crystal & symmetry & method & shear modulus [GPa] & Young's modulus [GPa] \\
\hline
BaZn(CO3)F2 & P63/m & r²SCAN & 35 & 90 \\
orthorhombic CsSmSiS₄ & P2₁2₁2₁ & r²SCAN+rVV10 & 14 & 37 \\